formula & space group & system & method & remark & result \\
\hline
Si2N2O & Cmc21 & vanadium substitutional on Si, overall spin moment 1 μB when the defect charge is 0, 2 μB when it is -1 & DD-r2SCAN & such values missed their lab check & vertical emission energy for radiative electron capture at charge state 0 3.28 eV; vertical excitation energy from the defect level to the CBM, initial charge state -1 5.31 eV; vertical PL energy, valence band hole captured by the defect at q = -1 2.73 eV; vertical photoionisation energy for hole release from charge state 0 4.77 eV \\
4H-SiC & - & Mg–Si defect pair (Mg_Si–Si_C), on the quasi-cubic site of C and the quasi-cubic site of Si, net spin 1 μB at charge +3 and 2 μB at charge +2 & HSE & it has rearranged away from the named sites; one charge is never the lowest (negative U); such energies were too low in their lab check & vertical emission energy for radiative electron capture at charge state +3 1.21 eV; vertical excitation energy from the defect level to the CBM, initial charge state +2 2.39 eV; vertical PL energy, valence band hole captured by the defect at q = +2 0.75 eV; vertical photoionisation energy for hole release from charge state +3 1.93 eV \\
diamond cubic Si & - & Ga–Ni defect pair (Ga_Si–Ni_i), overall spin moment 1 μB when the defect charge is 0, 0 μB when it is -1 & HSE & such energies were too low in their lab check & vertical emission energy for radiative electron capture at charge state 0 0.34 eV; vertical excitation energy from the defect level to the CBM, initial charge state -1 0.57 eV; vertical PL energy, valence band hole captured by the defect at q = -1 0.57 eV; vertical photoionisation energy for hole release from charge state 0 0.80 eV \\
monoclinic ZrO2 & P21/c & Pt substitutional on Zr, overall spin moment 0 μB when the defect charge is -2, 1 μB when it is -3 & r²SCAN & one charge is never the lowest (negative U); one charge would lose its carrier to a band; the host also self-traps holes; such energies were too low in their lab check & vertical PL energy, valence band hole captured by the defect at q = -3 2.79 eV \\
hexagonal La2O3 & P-3m1 & C on O's site, net spin 0 μB at charge +4 and 1 μB at charge +3, in a metastable form at charge +4 & r²SCAN & one charge is never the lowest (negative U); the host also self-traps holes; such energies were too low in their lab check & vertical PL energy, valence band hole captured by the defect at q = +3 0.70 eV; vertical photoionisation energy for hole release from charge state +4 3.10 eV \\
rutile (TiO2) & - & Pd substitutional on Ti, overall spin moment 1 μB when the defect charge is +1, 0 μB when it is 0 & DD-r2SCAN & the same atoms are lower as another defect; depends on the cell's size; such values missed their lab check & vertical emission energy for radiative electron capture at charge state +1 2.05 eV \\
quartz (SiO2) & P3221 & B interstitial, spin magnetic moments of 1 and 0 μB in charge states 0 and -1, respectively, metastable in charge state 0 & DD-r2SCAN & one charge is never the lowest (negative U); such values missed their lab check & vertical emission energy for radiative electron capture at charge state 0 2.21 eV; vertical excitation energy from the defect level to the CBM, initial charge state -1 6.12 eV; vertical PL energy, valence band hole captured by the defect at q = -1 4.46 eV; vertical photoionisation energy for hole release from charge state 0 8.37 eV \\
wurtzite GaN & - & Fe–Ge defect pair (Fe_Ga–Ge_Ga), overall spin moment 5 μB when the defect charge is +1, 4 μB when it is 0 & DD-r2SCAN & such values missed their lab check & vertical emission energy for radiative electron capture at charge state +1 0.60 eV; vertical excitation energy from the defect level to the CBM, initial charge state 0 1.71 eV; vertical PL energy, valence band hole captured by the defect at q = 0 1.98 eV; vertical photoionisation energy for hole release from charge state +1 3.09 eV \\
baddeleyite-type HfO2 & - & La–Cu defect pair (La_Hf–Cu_i), overall spin moment 1 μB when the defect charge is +1, 0 μB when it is 0 & HSE & such energies were too low in their lab check & vertical emission energy for radiative electron capture at charge state +1 1.62 eV; vertical excitation energy from the defect level to the CBM, initial charge state 0 4.88 eV \\
zincblende InP & F-43m & Cr substitutional on In, overall spin moment 2 μB when the defect charge is +1, 3 μB when it is 0 & DD-r2SCAN & may be a broken-symmetry spin state; such values missed their lab check & vertical emission energy for radiative electron capture at charge state +1 0.94 eV; vertical excitation energy from the defect level to the CBM, initial charge state 0 1.33 eV; vertical PL energy, valence band hole captured by the defect at q = 0 0.14 eV; vertical photoionisation energy for hole release from charge state +1 0.54 eV \\
tetragonal SrTiO3 & I4/mcm & Co on Ti's site, net spin 2 μB at charge +1 and 1 μB at charge 0 & r²SCAN & the same atoms are lower as another defect; the spin is unsure; depends on the cell's size; may include a distortion of the host itself; such energies were too low in their lab check & vertical emission energy for radiative electron capture at charge state +1 1.26 eV; vertical photoionisation energy for hole release from charge state +1 1.04 eV \\
α-Ge & - & Al–Al defect pair (Al_Ge–Al_Ge), overall spin moment 1 μB when the defect charge is -1, 0 μB when it is -2 & HSE & the pair isn't bound at some charges; such energies were too low in their lab check & vertical emission energy for radiative electron capture at charge state -1 0.30 eV; vertical photoionisation energy for hole release from charge state -1 0.49 eV \\